Calculated properties

Formula	Symmetry	Case	Method	Remark	Result
subsurface nitrogen occupying an interstitial position in Al-terminated Al$_3$Ti(110)	-	most favorable subsurface site in the 2.15–5 Å depth range for the most weakly adsorbed atom at a coverage of 5.7 N atoms per nm² (4 per supercell), the rest left on the surface	r²SCAN+rVV10 on rescaled rev-vdW-DF2 geometries	the same calculation in rev-vdW-DF2 missed its lab check on pure metals	energy relative to the adsorbed state N* 0.43 eV
diamond-cubic Ge	Fd-3m	Si on Ge's site next to a vacancy of Ge, net spin 1 μB at charge -1 and 2 μB at charge -2	HISS	the spin is unsure; the pair isn't bound at some charges; such values missed their lab check	E$_{em}$ for electron capture at q = -1 (vertical, if radiative) 0.42 eV; vertical photoionisation energy for electron release from charge state -2 0.63 eV; vertical photoluminescence energy for hole capture at charge -2 0.44 eV; vertical hole photoionization energy of the defect in charge state -1 0.65 eV
gaseous BMe2(dmae)	-	name: (2-dimethylaminoethoxy)dimethylborane	G0W0@ωB97X-D3(BJ)//ωB97X-D3(BJ)	-	electron binding energy of occupied level 1, numbered downward from the highest with degenerate levels taken together 8.9 eV; electron binding energy of occupied level 2, numbered downward from the highest with degenerate levels taken together 10.4 eV; electron binding energy of occupied level 3, numbered downward from the highest with degenerate levels taken together 10.8 eV; electron binding energy of occupied level 4, numbered downward from the highest with degenerate levels taken together 11.0 eV; electron binding energy of occupied level 5, numbered downward from the highest with degenerate levels taken together 12.5 eV; electron binding energy of occupied level 6, numbered downward from the highest with degenerate levels taken together 12.9 eV
Hf$_{0.5}$Zr$_{0.5}$O$_2$:Mg (Pca2₁, 6.25% cation-site substitution, 3.12% of O sites vacant for charge balance)	-	(001) thin film, in-plane biaxial strain +2%, one Hf$_{15}$Zr$_{15}$Mg$_2$O$_{62}$ quasirandom supercell, homogeneous ferroelectric switching along the Pbcm path in which O²⁻ penetrates the cation planes	r²SCAN+rVV10	not checked against measurements	activation barrier for ferroelectric switching 158.4 meV per formula unit; ΔE(reversed − initial), same dopant site occupancy 19.4 meV per formula unit; spontaneous polarization P$_s$ (half the switched charge along c) 70.4 μC/cm²
amorphous In-Zn oxide (In:Zn = 1:2)	-	O atom (bonded to 1 In and 3 Zn at 1.99 to 2.27 Å), defect-free, quenched sample 5	r²SCAN with semicore states	such values missed their lab check; a learned potential made the glass; the sign means little, as η is near 1	electric quadrupole coupling constant C_Q of the O-17 nucleus -3.75 MHz
Ni$_3$Si (trinickel silicide)	Pm-3m	Cr$_{\mathrm{Ni}}$ center, chemical potentials bounded by the elemental phases or spontaneous vacancy formation, competing compounds not considered	r2SCAN	not checked against measurements	solution energy of Cr under Ni-rich conditions, relative to bulk Cr 0.72 eV; solution energy of Cr under Si-rich conditions, relative to bulk Cr 0.14 eV
amorphous In-Ga-O with In:Ga = 1:2	-	O atom (neighbours Ga at 1.90 Å (which has 4 O), In at 2.21 Å (5 O), In at 2.21 Å (6 O), In at 2.44 Å (4 O); 3.49 Å from the defect) at an O vacancy holding one H (charge 0; as H on metal; the missing O was bonded to 1 In and 2 Ga; nearest metals Ga at 1.7 Å, In at 2.1 Å, Ga at 2.4 Å, In at 3.0 Å and Ga at 3.6 Å)	HSE06 on r²SCAN geometries	not checked against measurements; a learned potential made the glass; it may ionize in a larger cell; this form is never the stable one in HSE06	contact hyperfine parameter for O-17 -127 MHz; smallest-magnitude principal component of the oxygen-17 hyperfine interaction -111 MHz; ¹⁷O hyperfine coupling A$_{yy}$ (intermediate-magnitude principal value) -113 MHz; principal value of A(¹⁷O) with the largest magnitude -158 MHz
(101) face of alpha-cristobalite SiO$_2$ carrying 4.9 hydroxyls per square nanometre as single silanols	-	O atom (in a molecule with no bond to the surface; bonded to C and Ni; one of 4 alike) of intact adsorbed Ni(acac)2, surface concentration Γ = 0.61 nm⁻²	r²SCAN ΔSCF on r²SCAN+rVV10 geometries	its lab check passed, but had no case like this	O 1s core ionization energy (relative to the vacuum level of the surface with no adsorbate, calibrated using one experimental peak) 537.93 eV; O 1s CLS relative to the substrate component -0.04 eV; O 1s initial-state shift vs. the substrate line 0.83 eV; final-state term of ΔE$_B$(O 1s) relative to the substrate peak -0.87 eV
AlN (aluminum nitride)	-	Pt$_{\mathrm{Al}}$ center, charge -1, spin 1, about Cs symmetry, nucleus: Al with 4 N at 1.85 to 1.91 Å, 3.03 Å from the atom with the most spin	HSE06	the isotropic part lacks core polarization	aluminum-27 A-tensor principal value closest to zero -2.87 MHz; principal ²⁷Al hyperfine coupling of second-largest magnitude -4.41 MHz; largest-magnitude principal value of the ²⁷Al hyperfine tensor -4.55 MHz
N_i near the SiO$_2$/Si$_3$N$_4$ interface	-	interface 2, 1.1 Å into a-SiO$_2$, charge +1: bonded to 1 N + 1 Si, charge -3: bonded to 3 Si	HSE06	one site in one model; its depth differs with its charge; this method missed its lab check	thermodynamic charge-state transition energy (+1/-1) measured from the valence band top of amorphous Si$_3$N$_4$ 0.65 eV; thermodynamic transition level (+1/-1), energy below the conduction band minimum of amorphous Si$_3$N$_4$ 3.80 eV; thermodynamic charge-state transition energy (+1/-1) measured from the valence band top of amorphous SiO$_2$ 2.98 eV; thermodynamic transition level (+1/-1), energy below the conduction band minimum of amorphous SiO$_2$ 4.49 eV
W	Im-3m	randomly placed F atoms on W sites, 6.0 per 100 lattice sites	PBEsol	many defects may have changed form on relaxing	DOS at E$_F$ 0.48 states/(eV atom)
amorphous In-Ga-Zn oxide (In:Ga:Zn = 2:3:1)	-	O atom (bonded to 2 In and 1 Ga at 1.81 to 2.24 Å), defect-free, quenched sample 8	r²SCAN with semicore states	such values missed their lab check; a learned potential made the glass	electric quadrupole coupling constant C_Q of the O-17 nucleus 5.30 MHz
Si(100)-(2×1), with one NH2 and one H on each dimer, and every NH2 on the same side of the row	-	reaction N-H* + AlCl3 → N-AlCl2* + HCl (first ligand exchange), 1.18 nm² cell	HSE06-D3(BJ)//r²SCAN+rVV10	not checked against measurements	reactant adsorption energy (negative if bound) -2.21 eV; net energy change from isolated reactants to isolated products -0.89 eV; reaction energy from separated reactants to separated products at the most favorable site found -0.94 eV; E(adsorbed products before desorption) − E(separated reactants) -1.28 eV; ΔE for desorption of the volatile product 0.39 eV
hydroxylated anatase TiO2(001), with 4.7 terminal OH per nm²	-	surface Ti atom (bonded to 5 O, and to O of the adsorbate; 1.6 Å below the adsorbate-free surface's top heavy atom) beside intact adsorbed MeCHO, coverage 0.78 per nm²	HSE06 ΔSCF on r²SCAN+rVV10 geometries	the real surface's full reconstruction is left out; at best metastable, as a reacted form is lower; less sure for a transition metal in a compound	Ti 2p3/2 CLS relative to the substrate component -0.10 eV
Rh(NH$_3$)$_2$(H$_2$O)$_4$³⁺ (aq)	-	singlet octahedral complex	ωB97M-V/SMD//B3LYP-D4 with no outer waters	-	intrinsic atomic orbital partial charge on rhodium 1.34 e; IAO group charge q(NH₃), mean per ammine ligand 0.39 e; average intrinsic atomic orbital (IAO) charge per coordinated water molecule 0.22 e; q$_{IAO}$(most positive H) 0.455 e
vitreous CaMgSi$_2$O$_6$	-	reaction Si-O + NH3 → Si-NH2 + H-O of one molecule with one Si-O bond, at a typical 1.68 Å Si–O bond (attacked Si with CN = 4 to O, leaving O bound to 2 Si + 1 Ca, angles 89° and 124° to the bond), initial state with the molecule next to it	r²SCAN+rVV10	a learned potential made the glass; other bonds change too	attacked-Si Bader charge 3.21 e; net atomic charge of the leaving O from Bader analysis -1.66 e; partial charge (Bader) on the molecule's N -1.28 e; Bader charge on the transferred H atom 0.46 e